DFT results

atomic B on B-precovered Rh(111) (23.8 B/nm²), 1.01 nm² of surface per periodic cell by rev-vdW-DF2 (remark: the surface itself rearranges; the layer has a lower arrangement that the search missed) → shortest adsorbate-surface B-B bond length 1.80 Å, d(B_ads–Rh_surf), shortest 2.03 Å